Simulation summary

At the r2SCAN+rVV10 level, C5H10CuO6 (P2_1, no. 4) shows a bulk elastic modulus of 26 GPa.
At the r2SCAN shifted to the HSE06 gap level, RbCaCuF6 (Imma, no. 74) shows a refractive index for 589 nm light polarised parallel to the a-axis of 1.60, a b-axis refractive index at 589 nm of 1.63 and an index of refraction for c-polarized light (589 nm) of 1.63.